lithium cadmium vanadate [#82]; TASK; calculated excess of the least direct gap over the band gap in TASK: 0.46 eV